| Formula | Space group | Method | Result | observed |
|---|---|---|---|---|
| Al4Si2O8(OH)F3 | Pc, No. 7 | DFT-r2SCAN | mean Bader basin volume (Al) 3.1 Å³; mean Bader basin volume (H) 1.8 Å³; mean Bader basin volume (Si) 2.8 Å³; mean Bader basin volume (O) 13.1 Å³; mean Bader basin volume (F) 11.7 Å³ | - |
| SrAu10In2 | Fmmm, No. 69 | DFT-r2SCAN | volume 20.2 Å³ per atom | - |
| AgBi | P2_1/m, No. 11 | r²SCAN+rVV10 | field gradient Vzz (Ag) 2.14 ×10²¹ V/m²; field gradient's asymmetry (Ag) 0.73; field gradient Vzz (Bi) -5.78 ×10²¹ V/m²; field gradient's asymmetry (Bi) 0.73; quadrupole coupling size (Bi) 59.0 MHz; highest NQR line (Bi) 9.39 MHz | - |
| La2MnGa6 | Fm-3m | DFT-r2SCAN | states at the Fermi level 0.34 per eV per atom | - |
| Sc4Ni2PtZn | R-3m, No. 166 | DFT-r2SCAN | field gradient Vzz (Ni) 0.09 ×10²¹ V/m²; field gradient's asymmetry (Ni) 0.00; quadrupole coupling size (Ni) 0.372 MHz; highest NQR line (Ni) 0.186 MHz; field gradient Vzz (Zn) -0.69 ×10²¹ V/m²; field gradient's asymmetry (Zn) 0.00 | - |
| RbCrBr3 | P-1 | r²SCAN+U+rVV10 | nearest neighbours (Cr–Br) 2.54 Å; nearest neighbours (Rb–Br) 3.45 Å | - |
| PbCd2O4 | Pbam, No. 55 | DFT-r2SCAN | electron mass (along b) 0.12 m_e; electron mass (along c) 0.15 m_e; electron mass (along a) 0.17 m_e | PbCd2O4 (amorphous): electron mass 0.3 m_e |
| KFeIO6 | P312 | DFT-r2SCAN | nearest neighbours (I–O) 1.89 Å; nearest neighbours (Fe–O) 1.91 Å; nearest neighbours (K–O) 2.74 Å | - |
| SrYb(CN2)Cl2 | Cm, No. 8 | r²SCAN with spin–orbit coupling | valence spin splitting 15 meV; conduction spin splitting 0.00 meV | - |
| La2MgGa2 | P4/mbm, No. 127 | DFT-r2SCAN | states at the Fermi level 1.16 per eV per atom | - |
| Y2CoF8 | C2/m, No. 12 | r²SCAN+U shifted to the HSE06 gap | onset of direct absorption at 1 per μm 7.51 eV; theoretical onset above band gap 2.50 eV; onset of direct absorption at 10 per μm 9.04 eV; direct absorption at 589 nm 0.00 per μm; efficiency of an ideal solar cell 0.5 μm thick by direct absorption 0.0 % | - |
| Li2CuNbS4 | Pmn2_1, No. 31 | DFT-r2SCAN | electron density of states mass 3.9 m_e; effective density of conduction states at 300 K 1.9e+20 per cm³; distance to the next conduction band 0.00 eV; hole mass 5.7 m_e; hole density of states mass 12 m_e; effective density of valence states at 300 K 1.1e+21 per cm³ | - |